First-principles data

Task: estimate the r²SCAN result for Mg5In2 [Ibam].
Answer: r2SCAN London penetration depth λ_L in the clean limit, including any SOC correction 44 nm, intrinsic coherence length ξ_0 (r²SCAN, SOC-corrected where applicable) 6072 nm, λ_ep⟨(ħω)²⟩ in r²SCAN, including any correction for spin–orbit coupling 112 meV² and r2SCAN logarithmically averaged phonon energy ħω_log, with the spin-orbit coupling correction if any 12.3 meV

Q: What does r²SCAN give for the Mg-Cu-In compound MgCu4In [F-43m]?
A: The r2SCAN London penetration depth λ_L in the clean limit, including any SOC correction is 34 nm, the intrinsic coherence length ξ_0 (r²SCAN, SOC-corrected where applicable) is 5911 nm, the λ_ep⟨(ħω)²⟩ in r²SCAN, including any correction for spin–orbit coupling is 106 meV² and the r2SCAN logarithmically averaged phonon energy ħω_log, with the spin-orbit coupling correction if any is 13.7 meV.

Q: What does r²SCAN give for the Ru-Rh compound RuRh8 [I4/mmm]?
A: The r2SCAN London penetration depth λ_L in the clean limit, including any SOC correction is 35 nm, the intrinsic coherence length ξ_0 (r²SCAN, SOC-corrected where applicable) is 3776 nm, the λ_ep⟨(ħω)²⟩ in r²SCAN, including any correction for spin–orbit coupling is 176 meV² and the ω_ln is 21.6 meV.

Q: What does r²SCAN give for titanium nitride (Ti3N2) [R-3c]?
A: The r2SCAN London penetration depth λ_L in the clean limit, including any SOC correction is 79 nm, the intrinsic coherence length ξ_0 (r²SCAN, SOC-corrected where applicable) is 973 nm, the λ_ep⟨(ħω)²⟩ in r²SCAN, including any correction for spin–orbit coupling is 569 meV² and the ω_ln is 32.9 meV.

Q: What does r²SCAN give for the Zr-Ti-Ga compound ZrTi2Ga4 [I4/mmm]?
A: The r2SCAN London penetration depth λ_L in the clean limit, including any SOC correction is 60 nm, the intrinsic coherence length ξ_0 (r²SCAN, SOC-corrected where applicable) is 634 nm, the λ⟨ω²⟩ is 182.9 meV² and the r2SCAN logarithmically averaged phonon energy ħω_log, with the spin-orbit coupling correction if any is 15.9 meV.